DFT results

Calculations on monoclinic K$_{2}$YCO$_{7}$P in P2$_{1}$/m with r²SCAN yield an energy of formation of -2.6 eV per atom. Calculations on tetragonal GaHf$_{2}$ in I4/mcm with r²SCAN yield an energy of formation of -0.5 eV per atom. Calculations on monoclinic MnNa$_{2}$O$_{2}$ in C2/c with r2SCAN+U yield an energy of formation of -1.7 eV per atom. With r²SCAN, we obtain for triclinic Eu$_{2}$H$_{3}$P$_{3}$O$_{9}$ in P$\bar{1}$ an energy of formation of -2.3 eV per atom.